Computed values

formula & space group & case & functional & remark & result \\
\hline
clean Si(001)-2×1 with rebonded SB steps & - & reaction GeH4(g) → GeH3* + H* (dissociative adsorption) at two neighbouring rebonded atoms at a step's foot (bare Si and bare Si), 4.73 nm² cell & RPBE//r2SCAN+rVV10 & r2SCAN+rVV10 missed its lab check on barriers; a structure isn't fully relaxed; its electronic state is in doubt; the steps were kept buckled, though a level form with spins is lower in some methods & backward reaction barrier 1.98 eV \\
the reaction AlCl4* → AlCl3* + Cl* on Al/Ni-terminated NiAl(110) & - & - & harmonic transition-state theory on RPBE//rev-vdW-DF2 & - & base-10 logarithm of the forward reaction rate constant in s⁻¹ at 200 °C 1.7; base-10 logarithm of the forward reaction rate constant in s⁻¹ at 300 °C 3.5; base-10 logarithm of the forward reaction rate constant in s⁻¹ at 400 °C 4.8; log₁₀(k_−1/s⁻¹), reverse step, per site with θ = 1 for each reacting adsorbate, T = 300 °C 2.1 \\
a-InGaZnO$_{4}$ at a low density of 5.24 g/cm³ & - & Ga atom (bonded to 5 O; 3.98 Å from the defect) at interstitial H (charge -1; as H on metal; nearest metals In at 1.8 Å, In at 2.9 Å, Zn at 3.3 Å, In at 3.4 Å and Zn at 3.5 Å) & r2SCAN meta-GGA & such values missed their lab check; a learned potential made the glass; usually not the lowest form at this charge & ⁷¹Ga quadrupolar coupling constant C_Q 9.2 MHz; EFG tensor asymmetry 0.59 \\
B-doped wurtzite GaN with B on 4.17% of cation sites & - & (0001) thin film, +2% epitaxial strain, one Ga$_{46}$B$_{2}$N$_{48}$ SQS supercell, lowest unconstrained path found for ferroelectric switching of 48 f.u. & r2SCAN meta-GGA & not checked against measurements & ferroelectric switching barrier 100.1 meV per formula unit \\
a-SiO$_{2}$ slab with 4.1 surface OH per nm² & - & reaction MoF6 → MoF5* + F* at a full inhibitor layer of trimethoxy(propyl)silane (bound by Si(nPr)(OMe)3 + H* → SiC5H13O2* + CH4O; 2.8 per nm²), less one molecule per cell,, cell footprint 1.45 nm², gas pressure set to 10 Pa & transition-state theory on rev-vdW-DF2//r2SCAN+rVV10 & not checked against measurements; a product has no bond to the surface, and might desorb; an unconfirmed saddle; one patch of a glass that a learned potential made; the product can fall back, so it assumes a further step that takes 1 s; the slab has a lower form; with estimated vibrations & log10 of the site-normalised net rate (s⁻¹) at 250 °C, parallel reactions not considered -4.7; log10 of the site-normalised net rate (s⁻¹) at 400 °C, parallel reactions not considered -4.9; log10 of the site-normalised net rate (s⁻¹) at 550 °C, parallel reactions not considered -6.4 \\
Cu & Fm-3m, #225 & pair of substitutional fluorine (replacing copper) and interstitial oxygen atoms, supercell of 108 sites, d$_{pair}$ = 2.48 Å, no host neighbors in common, CN(O–Cu) = 5 & r2SCAN meta-GGA & not checked against measurements; the interaction reaches far, so further shells and periodic images may matter & E$_{bind}$ (> 0 attractive, < 0 repulsive) 0.765 eV \\
amorphous Ta2O5 with 4.7 OH per nm² & - & reaction O-H* + MoO2Cl2 → O-MoO2Cl* + HCl, 1.27 nm² cell, gas at 10 Pa & transition-state theory on ωB97M-V//r2SCAN+rVV10 & r2SCAN+rVV10 missed its lab check on sticking probabilities; a higher saddle may lie on the way; a lower path may exist; a proton moves first, over the path's highest saddle; one patch of a glass that a learned potential made; other bonds change too; the slab has a lower form; with estimated vibrations & log10 of the backward rate constant (s⁻¹) at 250 °C 11.7; log10 of the reactive sticking coefficient at 250 °C 0.0 \\
an adlayer of BH on Mo(321) & - & 1.11 nm² cell & RPBE//rev-vdW-DF2 & - & average formation energy per adsorbate with respect to BH$_{3}$ and H$_{2}$ gases, 16.2 adsorbates/nm² -1.48 eV; average formation energy per adsorbate with respect to BH$_{3}$ and H$_{2}$ gases, 21.6 adsorbates/nm² -1.29 eV; average formation energy per adsorbate with respect to BH$_{3}$ and H$_{2}$ gases, 22.5 adsorbates/nm² -1.26 eV; average formation energy per adsorbate with respect to BH$_{3}$ and H$_{2}$ gases, 23.4 adsorbates/nm² -1.22 eV \\
Y$_{2}$O$_{3}$(111) (bixbyite, Ia-3, fluorinated surface, 3.1 F/nm²) & - & reaction Y* + F* + Hhfac(g) → Y(hfac)* + HF(g) at a top Y atom (originally bonded to 3 O and 3 F), A = 1.94 nm² per surface cell & ωB97M-V//r2SCAN+rVV10 & not checked against measurements; a state may be metastable & ΔE$_{rxn}$ for the ligand-uptake step 0.06 eV \\
amorphous WO$_{3}$, OH coverage 4.1 nm⁻² (native WOx model) & - & reaction O-H* + MoO2(acac)2 → O-MoO2(acac)* + Hacac (MoO2(acac)2 = bis(acetylacetonato)dioxomolybdenum), slab cell with a surface area of 1.46 nm² & rev-vdW-DF2//r2SCAN+rVV10 & not checked against measurements; one patch of a glass that a learned potential made & E(separated products) − E(separated reactants) -0.76 eV \\
gaseous Cu(EtCp) & - & - & PBE0-D3(BJ) & - & dipole moment 2.14 D; energy of the highest-lying occupied molecular orbital -5.46 eV; calculated HOMO-LUMO energy gap 3.35 eV; E$_{ZPE}$ 364.2 kJ/mol; S°(298 K) 381 J/(mol K); wavenumber of the strongest IR-active mode in the harmonic approximation 768 cm⁻¹ \\
amorphous-phase Ga$_{2}$O$_{3}$ & - & Ga atom (bonded to 5 O; 2.83 Å from the defect) at interstitial H (charge -1; as H on metal; nearest metals Ga at 1.6 Å, Ga at 2.5 Å, Ga at 2.6 Å, Ga at 2.8 Å and Ga at 3.7 Å) & HSE06 on r2SCAN geometries & such values missed their lab check; a learned potential made the glass; usually not the lowest form at this charge; includes a lasting rearrangement of the glass; the sign means little, as η is near 1 & ⁷¹Ga quadrupolar coupling constant C_Q 20.3 MHz \\
perovskite SrTiO$_{3}$:Ca (4 Ca_Sr per 8 f.u.) & - & one quasi-random cell, (001) film clamped to the lattice of SrRuO3, space group Pm & DD-PBE0 on r2SCAN+rVV10 geometries & not checked against measurements; for one orientation of the dopants & calculated energy band gap 3.7 eV \\
gas-phase reaction IrCl(PF3)2 + NH3 → Ir(NH2)(PF3)2 + HCl & - & - & transition-state theory on PBE0-D3(BJ) & not checked against measurements; the saddle lies below the separated products; the barrier from the reactants' complex may be much higher & log10 of the reaction frequency per molecule (s⁻¹) in 100 Pa of co-reactant at 200 °C -2.9; log10 of the reaction frequency per molecule (s⁻¹) in 100 Pa of co-reactant at 300 °C -2.0; log10 of the reaction frequency per molecule (s⁻¹) in 100 Pa of co-reactant at 400 °C -1.3 \\
vacuum-separated HfO$_{2}$ (010) slab containing 6 cation planes and constructed from the non-centrosymmetric orthorhombic structure (space group Pca2_1) & - & top and bottom surfaces each losing 1 O per 26 Å² cell and gaining 2 Cl per O lost, polar direction c & one-shot HSE06 on r2SCAN+rVV10 orbitals and geometries & not checked against measurements & γ$_{surf}$ (mean of both faces, relative to the crystal and free HCl and H2O at 0 K) 1.1 J/m2; energy with respect to the bulk monoclinic (P21/c) phase and isolated HCl and H$_{2}$O molecules at 0 K 385.8 meV per cation; relative energy of the parent bulk polymorph, referenced to bulk monoclinic P21/c 71.9 meV per cation; formation energy of the Cl-substituted slab from the clean slab and HCl with loss of H$_{2}$O, per O replaced by 2 Cl (negative if favourable) -1.294 eV; IE shift vs. bare film (from bulk E$_{v}$, avg. of both faces) 1.06 eV \\
Σ11 (332)[1-10] symmetric tilt grain boundary in bcc Nb & - & - & r2SCAN meta-GGA & this method missed its lab check & excess energy of the grain boundary per unit area 1.083 J/m2; area-normalised excess volume 0.05 Å \\
gaseous Al(hfac) & - & name: (hexafluoroacetylacetonato)aluminium & ωB97X-D3(BJ) & - & distance between the central Al atom and a coordinating O atom 1.948 Å; bond angle ∠(O–Al–O) 86 deg \\
acetylacetone (enol) adsorbed on Ge(100)-(2×1), with one Cl on each dimer atom & - & molecular adsorbate, areal density 0.78 nm⁻² & ωB97M-V//r2SCAN+rVV10 & not checked against measurements & adsorption energy, negative when adsorption is favourable -0.40 eV \\
reaction RuF2Cl⁺(g) → RuFCl⁺(g) + F(g) & - & - & ωB97M-V//ωB97X-D3(BJ) & not checked against measurements; a ground state's spin is unsure & reaction energy for dissociation at 0 K 3.00 eV \\
the reaction C2H2* → 2 CH* on Ir(111) precovered with 23.3 B per nm² & - & 1.03 nm² cell & RPBE//rev-vdW-DF2 & the surface itself rearranges; the layer rearranges into a higher form than its reference, and a lower one may exist; the saddle has no imaginary mode on a rigid slab; the search may have missed a lower arrangement of the layer & forward activation barrier from the adsorbed reactant 1.42 eV \\
Ru & P63/mmc & in tension along [10-11], other stresses relaxed & r2SCAN meta-GGA & this method missed its lab check & theoretical tensile strength, taken at the first true-stress peak 29.4 GPa; σ$_{ideal}$/E 0.058 \\
(111) SrF$_{2}$ surface & - & reaction Sr(C2H5)* + F* → Sr vacancy + SrF(C2H5)(g) at a top Sr atom (originally bonded to 7 F), A = 1.29 nm² per surface cell & HSE06-D3(BJ)//r2SCAN+rVV10 & not checked against measurements & ΔE$_{des}$ of the etch product 6.30 eV \\
polar orthorhombic (Pca21) HfO2 with Sc on 18.8% of the cation sites and compensating vacancies on 4.69% of the O sites & - & stress-free, one quasi-random Hf26Sc6O61 cell, uniform polarization reversal through the tetragonal structure & r2SCAN+rVV10 & not checked against measurements; the polar phase is strongly distorted; a more distorted form of the stress-free polar phase is lower; the tetragonal structure is distorted; the reversed state isn't stable & ΔE‡ to reach the t phase 15.0 meV per formula unit \\
Co adatom on freestanding pristine h-BN monolayer, biaxially stretched by 4% & - & - & HSE06+rVV10 on r2SCAN+rVV10 geometries & not checked against measurements; assumes that the spin changes freely & activation energy for penetration of the sheet from the site where it lands 4.19 eV \\